| Formula | Space group | Theory | Highest polar longitudinal optical phonon frequency [cm-1] |
|---|---|---|---|
| CrUO4 | Pbcn | r2SCAN+U and HSE06 | 732 |